Simulation summary

| formula | system | functional | remark | result |
|---|---|---|---|---|
| CH3 adsorbed on Ru(10-15) precovered with 1.8 (Cp) per nm² | 1.69 nm² cell | rev-vdW-DF2 | this method missed its lab check on clean surfaces | adsorbate binding energy (negative = attractive) -2.68 eV |
| RhCl(CO)$_2$ on Rh(111) with 15.9 preadsorbed Zn atoms per nm² | slab cell with a surface area of 1.01 nm² | RPBE//rev-vdW-DF2 | the same calculation in rev-vdW-DF2 missed its lab check on clean surfaces; it may split as it lands | adsorbate binding energy (negative = attractive) -0.96 eV; shift in adsorption energy vs. the clean surface (positive if weaker) 0.96 eV |
| Ru(EtCp)2 adsorbed on Al-terminated RuAl(100) precovered with 1.9 (EtCp) per nm² | 1.61 nm² cell | RPBE//rev-vdW-DF2 | the same calculation in rev-vdW-DF2 missed its lab check on clean surfaces; the layer has a lower arrangement that the search missed | adsorbate binding energy (negative = attractive) 0.50 eV; shift in adsorption energy vs. the clean surface (positive if weaker) 0.21 eV |
| adsorbed CH$_3$ on Mo(110) with preadsorbed PF$_3$ at 3.6 per nm² | slab cell with a surface area of 1.12 nm² | r2SCAN+rVV10//rev-vdW-DF2 | the same calculation in rev-vdW-DF2 missed its lab check on clean surfaces | adsorbate binding energy (negative = attractive) -2.64 eV; shift in adsorption energy vs. the clean surface (positive if weaker) 0.01 eV |
| NiCl$_2$ on the Al-precovered (12.8 atoms nm⁻²), Al/Ni-terminated NiAl(110) surface | slab cell with a surface area of 0.94 nm² | optB88-vdW//rev-vdW-DF2 | the same calculation in rev-vdW-DF2 missed its lab check on clean surfaces; it may split as it lands | adsorbate binding energy (negative = attractive) -4.71 eV; shift in adsorption energy vs. the clean surface (positive if weaker) -1.62 eV |
| C$_2$H$_4$ on aminated m-HfO$_2$(001) (3.8 bridging NH$_2$ and 3.8 bridging OH per nm²) | adsorbed as the whole molecule, 0.95 per square nanometre | r2SCAN+rVV10 | not checked against measurements; the surface is metastable, as it has a lower form | electronic adsorption energy ΔE$_{ads}$, exothermic negative -0.37 eV |